{"compound": "CaPt3Ga2(20-21)", "space_group": "P6/mmm, hexagonal", "system": "a half-occupied layer of Ca termination above Ga", "method": "r²SCAN", "mean of the two principal surface stresses (tension positive) [N/m]": 1.7}
{"compound": "zinc-blende ZnS", "system": "Br_i migration, charge state -1", "method": "HSE06", "remark": "this method missed its lab check", "migration energy Em for 3D transport [eV]": 0.37}
{"compound": "Ba9In4N", "space_group": "I4/m", "system": "(001) surface, ending in Ba9In4N over Ba9In4N", "method": "r²SCAN", "workfunction [eV]": 2.6}
{"compound": "BaB2Se4", "space_group": "Cccm, orthorhombic", "system": "missing B atom (V_B), defect formation energy minimized over growth conditions", "method": "r2SCAN+rVV10 with HSE06 band edges", "formation energy (charge +2, Fermi level at VBM) [eV]": 0.80, "formation energy (charge +1, Fermi level at VBM) [eV]": 0.97, "formation energy (charge 0, Fermi level at VBM) [eV]": 1.76, "formation energy (charge -1, Fermi level at VBM) [eV]": 2.83, "formation energy (charge -2, Fermi level at VBM) [eV]": 4.50, "formation energy (charge -3, Fermi level at VBM) [eV]": 6.57}
{"compound": "Ba4Ir3O10(001)", "space_group": "Cmce, orthorhombic", "system": "a half-occupied layer of O termination above O", "method": "r²SCAN", "mean of the two principal surface stresses (tension positive) [N/m]": 0.8}
{"compound": "HfZrO4 (hafnium zirconate)", "space_group": "Pc, monoclinic", "system": "La-W pair (La_Zr–W_Hf), modeled as an ordered alloy", "method": "HSE06", "trap level Et − Ev (+1/+2) [eV]": 0.42, "trap depth Ec − Et (+1/+2) [eV]": 5.16, "trap level Et − Ev (0/+1) [eV]": 3.19, "trap depth Ec − Et (0/+1) [eV]": 2.39, "trap level Et − Ev (-1/0) [eV]": 3.74, "trap depth Ec − Et (-1/0) [eV]": 1.84}
{"compound": "bulk 2H-tungsten disulphide", "system": "K_i migration, charge state +1", "method": "HSE06", "remark": "r2SCAN's barrier changed by -0.36 eV from the smaller supercell to the larger, so it may not be converged in the cell's size", "migration energy in the (0 0 1) plane [eV]": 1.47}
{"compound": "monoclinic zirconium oxide", "space_group": "P2_1/c, monoclinic", "system": "Si incorporated on the O sublattice (Si_O), Wyck. 4e, frac. coords 0.43 0.17 0.66, defect's lowest-energy growth limit", "method": "r2SCAN with HSE06 band edges", "remark": "further charges may be stable", "formation energy (charge +4, Fermi level at VBM) [eV]": -9.82, "formation energy (charge +3, Fermi level at VBM) [eV]": -6.02, "formation energy (charge +2, Fermi level at VBM) [eV]": -3.14, "formation energy (charge 0, Fermi level at VBM) [eV]": 5.21, "formation energy (charge -1, Fermi level at VBM) [eV]": 9.92, "formation energy (charge -2, Fermi level at VBM) [eV]": 14.42}
{"compound": "Heusler Fe2TiSn", "space_group": "Fm-3m", "system": "neutral Fe vacancy, Fe-rich", "method": "r²SCAN", "ΔEf without atomic relaxation [eV]": 0.30, "total moment difference (final − initial) [Bohr magnetons]": 2.3}
{"compound": "AgCuIn2Se4(110)", "space_group": "I-4, tetragonal", "system": "CuInSe2 termination above Se, from the bulk band edges", "method": "HSE06", "E_vac − E_CBM [eV]": 4.9}
{"compound": "ZnMnHfS4(001)", "space_group": "Imma, orthorhombic", "system": "Hf2S4 termination above Zn", "method": "r²SCAN", "workfunction [eV]": 4.7}
{"compound": "AgMg2GaTe4", "space_group": "I-42m, tetragonal", "system": "Si incorporated on the Ga sublattice (Si_Ga), defect formation energy minimized over growth conditions", "method": "r2SCAN+rVV10 with HSE06 band edges", "formation energy (charge +1, Fermi level at VBM) [eV]": -0.41, "formation energy (charge 0, Fermi level at VBM) [eV]": 1.17, "formation energy (charge -1, Fermi level at VBM) [eV]": 2.89}
{"compound": "ZnO (zinc(II) oxide)", "system": "N-H pair (N_O–H_i)", "method": "r²SCAN", "trap level Et − Ev (0/+1) [eV]": -0.18}
{"compound": "PdS2 (palladium disulfide)", "space_group": "P2_1/c, monoclinic", "method": "HSE06", "calculated band gap energy Eg of the free-standing monolayer [eV]": 2.25}
{"compound": "CsNS2O4F2 (cesium bis(fluorosulfonyl)amide)", "space_group": "P2_1/c, monoclinic", "system": "(001) facet, F termination above O, from the bulk band edges", "method": "r²SCAN", "E_vac − E_CBM [eV]": 1.4}
{"compound": "BiRhSe", "space_group": "P213", "system": "F on Se's site, in the growth that favours it most", "method": "r2SCAN with HSE06 band edges", "remark": "further charges may be stable", "defect formation energy at mid-gap [eV]": 1.39}
{"compound": "SbOF3(001)", "space_group": "P-1, triclinic", "system": "F termination above F", "method": "r2SCAN+rVV10", "surface relaxation Δz of the outer F atoms (relative to the slab center, outward positive) [Å]": -0.17}
{"compound": "Cs2Al2As2O7", "space_group": "Imm2", "system": "(010) surface, ending in half a plane of Cs2O over AlO, from the bulk band edges", "method": "HSE06", "ionization energy [eV]": 5.4}
{"compound": "Sc6Se5S(10-1)", "space_group": "C2/m, monoclinic", "system": "Sc termination above Sc4Se5S", "method": "r²SCAN", "workfunction [eV]": 2.9}
{"compound": "Ca4P2Te", "space_group": "I-42d", "system": "(110) surface, ending in half a plane of Ca over P, Ca, Te, Ca, P, 2 Ca and P", "method": "r2SCAN+rVV10", "surface relaxation Δz of the outer Ca atoms (relative to the slab center, outward positive) [Å]": -0.16}
{"compound": "B3 beryllium selenide", "system": "vanadium incorporated on the Be sublattice", "method": "HSE06", "trap level Et − Ev (0/+1) [eV]": 1.49, "trap depth Ec − Et (0/+1) [eV]": 2.00, "trap level Et − Ev (-1/0) [eV]": 3.45, "trap depth Ec − Et (-1/0) [eV]": 0.04}
{"compound": "TiN (titanium mononitride)", "system": "isolated Zn solute atom", "method": "r²SCAN", "remark": "it replaces Ti", "ΔH_sol at saturation [eV]": 1.08, "solute-induced volume change [Å³ per solute atom]": 0.8}
{"compound": "Bi3InS6(010)", "space_group": "Cmc2_1, orthorhombic", "system": "2 S termination above S and 3 Bi, from the bulk band edges", "method": "r2SCAN+rVV10", "ionization energy [eV]": 6.4}
{"compound": "orthorhombic magnesium silicon nitride", "system": "N antisite on the Si site (N_Si)", "method": "r2SCAN with HSE06 band edges", "trap level Et − Ev (0/+1) [eV]": 1.84, "trap depth Ec − Et (0/+1) [eV]": 3.69, "trap level Et − Ev (-1/0) [eV]": 2.86, "trap depth Ec − Et (-1/0) [eV]": 2.67, "trap level Et − Ev (-2/-1) [eV]": 3.98, "trap depth Ec − Et (-2/-1) [eV]": 1.55}
{"compound": "KCu4AsS4", "space_group": "P2_1, monoclinic", "system": "N incorporated on the S sublattice (N_S), at (0.04, 0.44, 0.6) on Wyckoff site 2a, growth optimized to form this defect", "method": "r2SCAN with HSE06 band edges", "formation energy (charge +1, Fermi level at VBM) [eV]": 3.54, "formation energy (charge 0, Fermi level at VBM) [eV]": 3.32, "formation energy (charge -1, Fermi level at VBM) [eV]": 3.47}
{"compound": "Ce5C6Br3(20-1)", "space_group": "C2/m, monoclinic", "system": "C termination above C", "method": "r²SCAN", "workfunction [eV]": 4.9}
{"compound": "Zr3C", "space_group": "R-3m", "system": "(01-12) surface, ending in Zr over ZrC", "method": "r²SCAN", "workfunction [eV]": 3.1}
{"compound": "ZrCu2Zn", "space_group": "Fm-3m, cubic", "system": "isolated Si solute atom", "method": "r²SCAN", "remark": "it replaces Zn", "ΔH_sol at saturation [eV]": 0.77, "solute-induced volume change [Å³ per solute atom]": -2.2}
{"compound": "SrRh2O6", "space_group": "P-31m", "system": "(10-11) surface, ending in 2 O over Rh", "method": "r²SCAN", "atom-projected moment m of the Rh atoms closest to the surface [Bohr magnetons]": 0.69}
{"compound": "HfTaSe4", "space_group": "P2/m, monoclinic", "method": "r2SCAN+rVV10", "calculated band gap [eV]": 0.0}
{"compound": "ScCuGe(0001)", "space_group": "P-62m, hexagonal", "system": "Sc3Ge termination above Cu3Ge2 and, on the other side, Cu3Ge2 termination above Sc3Ge", "method": "r²SCAN", "average surface energy [J m-2]": 1.97, "average of the principal surface stresses (mean of both faces, tension positive) [N/m]": 1.3}
{"compound": "arsenopyrite-type RuSbS(001)", "system": "Sb termination above S, from the bulk band edges", "method": "r²SCAN", "E_vac − E_CBM [eV]": 3.9}